Calculated properties

Co4Sn5 in P2_1/m, No. 11 | r2SCAN | magnetization M: 0.00 Bohr magnetons per atom
MgPuN2 in C2/m | r2SCAN | distance between the nearest magnesium and nitrogen atoms: 2.24 Å | distance between the nearest plutonium and nitrogen atoms: 2.25 Å
Au3Zn7 in C2/m | r2SCAN | interband part of Im ε(ω) at a photon energy of 0.5 eV: 93 | interband part of Im ε(ω) at a photon energy of 0.75 eV: 40 | interband part of Im ε(ω) at a photon energy of 1 eV: 35 | interband part of Im ε(ω) at a photon energy of 1.25 eV: 32 | interband part of Im ε(ω) at a photon energy of 1.5 eV: 26 | interband part of Im ε(ω) at a photon energy of 2 eV: 16
Zr4AlC2S in P-6m2, No. 187 | r2SCAN | D(EF): 0.23 per eV per atom
Ga3Al4 in Immm, No. 71 | r2SCAN | unscreened free-carrier plasma energy ħω_p: 12.00 eV | lowest of the three principal unscreened plasma energies: 11.83 eV | lowest bulk plasmon energy: 14.83 eV | plasmonic quality factor −ε1/ε2 at 633 nm: 2.8 | solar energy absorption of an opaque layer: 7 % | T_vis of a 10 nm film: 7 %
MgRuB in Fddd, 99Ru Mössbauer spectrum | r2SCAN | δ(Ru) relative to metallic Ru: -0.13 mm/s | eQV_zz(Ru): 0.67 mm/s | zz component of the Ru electric-field-gradient tensor in its principal axis system: 8.63 ×10²¹ V/m² | asymmetry parameter of the electric field gradient at Ru: 0.36
K4Na2SbAs in P-6m2, No. 187 | r²SCAN+rVV10 | calculated minimum direct band gap: 0.66 eV | calculated fundamental gap including spin–orbit effects: 0.52 eV
KNaMg2Si4O10F2 in C2/m, No. 12 | r2SCAN | stiffness coefficient c46: -0.8 GPa
Y4RuRh2 in I4/mmm, No. 139, 99Ru Mössbauer spectrum | r2SCAN | δ(Ru) relative to metallic Ru: -0.03 mm/s | eQV_zz(Ru): 0.38 mm/s | zz component of the Ru electric-field-gradient tensor in its principal axis system: 4.92 ×10²¹ V/m² | asymmetry parameter of the electric field gradient at Ru: 0.00
Li2VTeO6 in Pnn2, No. 34 | r2SCAN | calculated electronic band gap: 0.47 eV
NbRh5Si in P4/mmm | r2SCAN | volume-specific absorption cross-section σ_abs/V of a small sphere in H₂O (400–700 nm): 7.8 μm²/μm³ | volume-specific absorption cross-section σ_abs/V of a small sphere in H₂O (700–1350 nm): 4.7 μm²/μm³
CaReF6 in R-3, No. 148 | r2SCAN | calculated electronic band gap: 2.76 eV
KLi4Cu3Cl12 in Im-3, No. 204 | r2SCAN | heat of formation: -1.36 eV/atom
ScZr4P5 in I4/mmm, No. 139 | r2SCAN | average interband ε₂ between 800 and 2500 nm: 13
Cs2RbCr2Br7 in I4/mmm | r²SCAN+U+rVV10 | average QTAIM atomic volume of Cs: 38.1 Å3 | average QTAIM atomic volume of Rb: 28.0 Å3 | average QTAIM atomic volume of Cr: 12.1 Å3 | average QTAIM atomic volume of Br: 36.2 Å3
CsKAuP in P2_1/m, No. 11 | r²SCAN+rVV10 | Cs 5p orbital occupancy per atom: 6.0 | normalized first moment of the occupied Cs 5p projected density of states about the VBM: -9.84 eV | K 3p orbital occupancy per atom: 6.0 | normalized first moment of the occupied K 3p projected density of states about the VBM: -15.08 eV | Au 5d orbital occupancy per atom: 9.7 | normalized first moment of the occupied Au 5d projected density of states about the VBM: -4.05 eV
K3TiV2O8 in C2/m, No. 12 | r²SCAN+U | distance between the nearest vanadium and oxygen atoms: 1.65 Å | distance between the nearest titanium and oxygen atoms: 2.04 Å | distance between the nearest potassium and oxygen atoms: 2.57 Å
KLaHgBr6 in P-31c, No. 163 | r²SCAN+rVV10 | La quadrupolar coupling constant CQ (absolute value): 3.75 MHz | highest ν_NQR(La): 0.804 MHz | zz component of the Br electric-field-gradient tensor in its principal axis system: 15.1 ×10²¹ V/m² | asymmetry parameter of the electric field gradient at Br: 0.72 | Br quadrupolar coupling constant CQ (absolute value): 113 MHz | highest ν_NQR(Br): 61.1 MHz
Ca3MgIn2 in P4/mmm, No. 123 | r2SCAN | interband part of Im ε(ω) at a photon energy of 3 eV: 7.2 | interband part of Im ε(ω) at a photon energy of 5 eV: 3.5
Pd6PtBi2 in C2/m, No. 12 | r2SCAN | calculated electronic band gap: 0.00 eV
CsNi(SCN)3 in P21/c | r2SCAN | Bader partial charge averaged over Cs sites: 0.88 e | Bader partial charge averaged over Ni sites: 1.17 e | Bader partial charge averaged over C sites: 0.56 e | Bader partial charge averaged over N sites: -1.41 e | Bader partial charge averaged over S sites: 0.16 e
HfP2S8 in P-4n2 | r²SCAN+rVV10 | stiffness coefficient c11: 48.6 GPa | stiffness coefficient c12: 18.4 GPa | stiffness coefficient c13: 8.6 GPa | stiffness coefficient c33: 18.4 GPa | stiffness coefficient c44: 3.0 GPa | stiffness coefficient c66: 12.5 GPa
MgCo3Ga2 in P4/mmm, No. 123 | r2SCAN | optical reflectivity R at 450 nm: 48 % | optical reflectivity R at 550 nm: 52 % | optical reflectivity R at 633 nm: 53 % | optical reflectivity R at 650 nm: 54 %
Ta4Nb3Zn in P4/mmm | r2SCAN | volume per atom: 17.5 Å3/atom
Rb2K3AgP2 in P6_3/mmc, No. 194 | r²SCAN+rVV10 | effective hole mass parallel to the ab plane: 2.2 m_e | mh* (∥ c): 25 m_e
NiRh5Zn4 in P4/mmm | r2SCAN | interband part of Im ε(ω) at a photon energy of 0.5 eV: 59 | interband part of Im ε(ω) at a photon energy of 0.75 eV: 40 | interband part of Im ε(ω) at a photon energy of 1 eV: 34 | interband part of Im ε(ω) at a photon energy of 1.25 eV: 22 | interband part of Im ε(ω) at a photon energy of 1.5 eV: 18 | interband part of Im ε(ω) at a photon energy of 2 eV: 17
FePd6Cu2 in Fmmm | HSE06 | calculated electronic band gap: 0.00 eV
Ta2Nb4C3S3 in C2/c, No. 15 | r2SCAN | average QTAIM atomic volume of Ta: 12.0 Å3 | average QTAIM atomic volume of Nb: 12.3 Å3 | average QTAIM atomic volume of C: 11.6 Å3 | average QTAIM atomic volume of S: 19.1 Å3
In12GaBi3 in P4/mmm, No. 123 | r2SCAN | unscreened plasma frequency: 6.40 eV | rms electron group velocity at EF: 9.65 ×10⁵ m/s | product of electrical resistivity ρ and carrier mean free path λ: 12.5 ×10⁻¹⁶ Ω m² | ħω_p,min: 6.26 eV | highest plasma frequency ωp in any direction: 6.67 eV | best-axis ρλ: 12.5 ×10⁻¹⁶ Ω m²
Ti5CoSb2 in I4/mcm, No. 140 | r2SCAN | Bader partial charge averaged over Ti sites: 1.06 e | Bader partial charge averaged over Co sites: -1.79 e | Bader partial charge averaged over Sb sites: -1.75 e
BaSn2Te4 in I422, No. 97 | r²SCAN+rVV10 | optical reflectivity R at 450 nm: 30 % | optical reflectivity R at 550 nm: 37 % | optical reflectivity R at 633 nm: 39 % | optical reflectivity R at 650 nm: 39 %
Ca3ZnMnO6 in R-3c, No. 167 | r²SCAN+U shifted to the HSE06 gap | direct absorption onset at α = 1 μm⁻¹: 4.37 eV | calculated absorption edge offset above Eg: 0.11 eV | direct absorption onset at α = 10 μm⁻¹: 4.59 eV | direct-transition absorption coefficient α(589 nm): 0.00 per μm | theoretical maximum power conversion efficiency of a 0.5 μm thick solar cell from direct absorption: 0.0 %